First-principles data

r2SCAN+rVV10 run on α-cristobalite SiO2(101) with 4.9 single silanols per nm², band of the O-H stretch of weakly hydrogen-bonded OH bonded to Si (2 modes per cell) at the reacting site before the step O-HfCl3* + H2O → O-HfCl2(OH)* + HCl (earlier: HfCl4 binds at O-H and loses Cl as HCl), 1.6 nm² cell (remark: such values missed their lab check in r2SCAN+rVV10; rough for a hydrogen-bonded group) finished: anharmonic frequency (Morse estimate) = 3589 cm⁻¹
r2SCAN+rVV10 run on β-Si3N4(0001) with 6.0 NH2 and 6.0 NH per nm², band of the antisymmetric N-H stretch of weakly hydrogen-bonded NH2 bonded to Si (4 modes per cell) at the reacting site after the step N-H* + MoF6 → N-MoF5* + HF, 1.5 nm² cell (remark: such values missed their lab check in r2SCAN+rVV10; the product may have lower forms; rough for a hydrogen-bonded group) finished: anharmonic frequency (Morse estimate) = 3455 cm⁻¹